First-principles data

Formula, Symmetry, Theory, Mean distance d_avg of the 14 nearest atoms from the Ta site [Å]
Ta4CuAgGa2, Pm, r²SCAN, 2.997